Simulation summary

According to DD-RSH-CAM + a hydrogenic model with r²SCAN's band mass, Naᵢ in diamond-cubic Ge (remark: an unsure finite-size correction; a lower state may be missing; spin-orbit coupling matters here, and is left out; too shallow, from the light mass at Γ; this method missed its lab check) has a (0/+1) charge transition level above the VBM of 0.71 eV and a (0/+1) charge transition level below the CBM of 0.00 eV.
According to DD-r²SCAN, N on P's site next to interstitial H in zinc-blende InP (F-43m) (in its lowest form at each charge) has a (0/+1) charge transition level above the VBM of 1.25 eV, a pressure coefficient of ε(+1/0) − E_V of -10 meV/GPa and a pressure dependence of the (+1/0) level depth below E_C, d(E_C − E_T)/dP of 98 meV/GPa.
According to HISS, Cd_Hf in monoclinic HfO₂ (P2₁/c, no. 14) (spin-polarized, total moment 2 μB at charge state +2 and 1 μB at charge state +1) (remark: the same atoms are lower as another defect; the host itself traps this carrier about as well; this method missed its lab check) has a (+1/+2) charge transition level above the VBM of 0.79 eV and a (+1/+2) charge transition level below the CBM of 5.79 eV.
At the dielectric-dependent range-separated hybrid r²SCAN level, monolayer puckered SnSe (free-standing) containing Sb_Sn (remark: one charge is never the lowest in HSE06 (negative U); such values missed their lab check) shows a (0/+1) charge transition level above the VBM of 1.42 eV, a (0/+1) charge transition level below the CBM of 0.77 eV, a defect level ε(+1/0) with respect to the vacuum level of -3.67 eV, a (−1/0) charge transition level above the VBM of 1.12 eV, a (−1/0) charge transition level below the CBM of 1.07 eV and a defect level ε(0/-1) with respect to the vacuum level of -3.96 eV.
At the DD-RSH-CAM level, Mg on Cd's site in zinc-blende CdS (F-43m) (remark: a charge may not be stable) shows a (0/+2) charge transition level above the VBM of 0.12 eV and a (0/+2) charge transition level below the CBM of 2.56 eV.
At the rev-vdW-DF2 level, Mo-site Bi in free-standing 2H-MoS₂ single layer (remark: such values missed their lab check) shows a (0/+1) charge transition level above the VBM of 0.00 eV, a (0/+1) charge transition level below the CBM of 1.73 eV, a defect level ε(+1/0) with respect to the vacuum level of -6.16 eV, a (−1/0) charge transition level above the VBM of 0.86 eV, a (−1/0) charge transition level below the CBM of 0.87 eV and a defect level ε(0/-1) with respect to the vacuum level of -5.30 eV.
According to r²SCAN with HSE06 band edges, Ruᵢ in c-AsB (remark: a lower state may be missing; less sure for a partly filled d or f shell) has a (0/+1) charge transition level above the VBM of 0.51 eV, a (0/+1) charge transition level below the CBM of 1.32 eV, a (−1/0) charge transition level above the VBM of 1.68 eV and a (−1/0) charge transition level below the CBM of 0.14 eV.
At the DD-RSH-CAM level, Ag_W in tungstenite (S₂W) (P6₃/mmc, no. 194) (remark: less sure for a partly filled d or f shell; a lower state may be missing) shows a (−2/−1) charge transition level above the VBM of 1.19 eV and a (−2/−1) charge transition level below the CBM of 0.42 eV.
At the DFT-HSE06 level, the Au_Si–Sb_Si center in c-Si (spin-polarized, total moment 1 μB at charge state +1 and 2 μB at charge state 0) (remark: the spin is unsure) shows a (0/+1) charge transition level above the VBM of 0.29 eV and a (0/+1) charge transition level below the CBM of 0.85 eV.
At the DD-r²SCAN level, the V_C–V_C center in 4H-CSi (C(h) and C(k) sites, total magnetization 0 μ_B (q = +2) and 1 μ_B (q = +1)) shows a (+1/+2) charge transition level above the VBM of 1.36 eV and a (+1/+2) charge transition level below the CBM of 2.14 eV.
According to DFT-r2SCAN, N occupying the oxygen site in amorphous 10:1:1 In-Ga-Zn oxide (threefold O site in the pristine host, with Ga at 1.87 Å and In at 2.19 and 2.31 Å) (remark: a learned potential made the glass; not checked against measurements, and a related check on crystals missed; one site in one model; in a larger cell the conduction band may take its electrons) has a (−1/+1) charge transition level above the VBM of 0.71 eV.
According to DFT-HSE06, Ir_Al in α-Al₂O₃ (R3̄c, no. 167) (spin-polarized, total moment 3 μB at charge state +3 and 2 μB at charge state +2) has a (+2/+3) charge transition level above the VBM of 0.23 eV and a (+2/+3) charge transition level below the CBM of 7.88 eV.
According to DFT-r2SCAN, O interstitial in amorphous Ga-Zn-O (Ga:Zn = 1:2) (peroxide site, bond lengths at q = 0: O(1)–Ga 1.95 Å, O(1)–Zn 2.07 and 2.25 Å, O(2)–Zn 2.07 and 2.09 Å) (remark: a learned potential made the glass; not checked against measurements, and a related check on crystals missed; one site in one model) has a (−2/0) charge transition level above the VBM of 0.31 eV.
According to DFT-r2SCAN, W_Ga in GaInO₄Zn (P2/m, no. 10) (ordered cations, ground-state configuration in each charge state) (remark: one charge would lose its carrier to a band; not checked against measurements) has a (+1/+2) charge transition level above the VBM of 2.15 eV, a pressure coefficient of ε(+2/+1) − E_V of -16 meV/GPa and a pressure dependence of the (+2/+1) level depth below E_C, d(E_C − E_T)/dP of 35 meV/GPa.
According to r²SCAN+rVV10, vanadium incorporated in place of zirconium in a single 1T-ZrSe₂ layer in vacuum (remark: such values missed their lab check) has a (−2/−1) charge transition level above the VBM of 0.97 eV, a (−2/−1) charge transition level below the CBM of -0.13 eV and a defect level ε(-1/-2) with respect to the vacuum level of -5.02 eV.
At the DFT-HSE06 level, Pb on Si's site in α-quartz SiO2 (P3221) (net spin 0 μB at charge 0 and 1 μB at charge -1) shows a (−1/0) charge transition level above the VBM of 4.74 eV and a (−1/0) charge transition level below the CBM of 3.09 eV.